compound, case, method, remark, result
CoCp2 adsorbed on amorphous Al2O3 with 7.2 OH per nm², "coverage 0.90 per nm², intact", HSE06-D3//r²SCAN+rVV10, "not checked against measurements; one small patch, and a learned potential made the glass; the surface is metastable, as it has a lower form", "adsorption energy, negative when adsorption is favourable -0.94 eV"
O2 adsorbed on Rh(111) precovered with 2.0 CH2CHCH2 per nm², 1.01 nm² cell, optB88-vdW//rev-vdW-DF2, the same calculation in rev-vdW-DF2 missed its lab check on clean surfaces, "surface binding energy of the adsorbate, Eb (negative if bound) -1.89 eV"
NH2 adsorbed on α-cristobalite SiO2(101) with 2.4 –OSi(CH3)3 and 2.4 –OH per nm², "adsorbed without dissociation, 0.61/nm²", rev-vdW-DF2//r²SCAN+rVV10, "not checked against measurements; one of several forms of this termination; at best metastable, as a reacted form is lower in r2SCAN+rVV10", "adsorption energy, negative when adsorption is favourable -0.60 eV"
CH3NCH2/Mo(111) adsorption system, -, optB88-vdW//rev-vdW-DF2, the same calculation in rev-vdW-DF2 missed its lab check, "surface binding energy of the adsorbate, Eb (negative if bound) -2.28 eV; reaction energy to form it from the gases CH4, NH3 and H2 0.76 eV"
"adsorbed Cl2 on hydroxylated anatase-TiO2(001), 4.7 terminal OH/nm²", "adsorbed without dissociation, 0.78/nm²", rev-vdW-DF2//r²SCAN+rVV10, not checked against measurements; the real surface's reconstruction is left out, "adsorption energy, negative when adsorption is favourable -0.30 eV"
octafluorocyclobutane adsorbed on bare Ir(111), "adsorbed without dissociation, 0.98/nm²", vdW-DF2, the same calculation in r2SCAN+rVV10 missed its lab check, "adsorption energy, negative when adsorption is favourable -0.33 eV"
SiH(NMe2)3 adsorbed on bare monoclinic HfO2(-111), "adsorbed without dissociation, 0.76/nm²", HSE06-D3//r²SCAN+rVV10, not checked against measurements, "adsorption energy, negative when adsorption is favourable -2.24 eV"
NH3 on O/Ru(0001) at an O precoverage of 11.8 atoms/nm², in-plane cell area 1.02 nm², rev-vdW-DF2, this method missed its lab check on clean surfaces, "surface binding energy of the adsorbate, Eb (negative if bound) -1.66 eV; coverage-induced change in adsorption energy from the clean surface (positive if weaker) -0.48 eV"
"HCl adsorbed on TiN(111), with a full layer of F in the places of the next N", "coverage 1.08 per nm², intact", rev-vdW-DF2, not checked against measurements; an idealized termination, "adsorption energy, negative when adsorption is favourable -0.12 eV"
acetylacetone (enol) adsorbed on bare C54-TiSi2(001), "coverage 0.64 per nm², intact", optB88-vdW, "not checked against measurements; the thin slab distorts; the surface is metastable, as it has a lower form", "adsorption energy, negative when adsorption is favourable -2.41 eV"
"SiMe3(OMe) adsorbed on Si0.5Ge0.5(100)-(2×1), with one H on each dimer atom", "adsorbed without dissociation, 0.82/nm²", RPBE-D3//r²SCAN+rVV10, not checked against measurements; one random arrangement of the alloy, "adsorption energy, negative when adsorption is favourable -0.36 eV"
PhEt adsorbed on bare Cu(111), "adsorbed without dissociation, 0.67/nm²", rev-vdW-DF2, the same calculation in r2SCAN+rVV10 missed its lab check, "adsorption energy, negative when adsorption is favourable -0.76 eV"
adsorbed MoOCl on the Mo–Si-terminated t-MoSi2(110) surface (t = tetragonal), -, rev-vdW-DF2, this method missed its lab check, "surface binding energy of the adsorbate, Eb (negative if bound) -5.46 eV; formation energy referenced to solid Mo and gas-phase HCl, H2O and H2 -2.01 eV"
SiH4/Si(100)-(2×1)-Br (one Br bonded to each dimer atom), "adsorbed without dissociation, 0.85/nm²", RPA+rSE@PBEsol//r²SCAN+rVV10, not checked against measurements, "adsorption energy, negative when adsorption is favourable -0.15 eV"
Al(N(CH3)2)2(EtCp) adsorbed on Al/Co-terminated CoAl(110), -, optB88-vdW//rev-vdW-DF2, the same calculation in rev-vdW-DF2 missed its lab check, "surface binding energy of the adsorbate, Eb (negative if bound) -3.20 eV; formation energy referenced to solid Al and gas-phase CH4, NH3 and H2 6.79 eV"
Mo(NtBu)2(NMe2)2 adsorbed on β-Si3N4(0001) with 6.0 NH2 and 6.0 NH per nm², "coverage 0.67 per nm², intact", ωB97M-V//r²SCAN+rVV10, not checked against measurements, "adsorption energy, negative when adsorption is favourable -0.87 eV"
"MeSO3H adsorbed on W(110), with half a layer of O in threefold hollows (2×1)", "adsorbed without dissociation, 0.88/nm²", rev-vdW-DF2, "not checked against measurements; at best metastable, as a reacted form is lower in r2SCAN+rVV10", "adsorption energy, negative when adsorption is favourable -0.99 eV"
HI on the Al-terminated (110) surface of Al3Ta, -, optB88-vdW//rev-vdW-DF2, "the same calculation in rev-vdW-DF2 missed its lab check; some starts fell apart, so it may be short-lived", "surface binding energy of the adsorbate, Eb (negative if bound) -0.36 eV"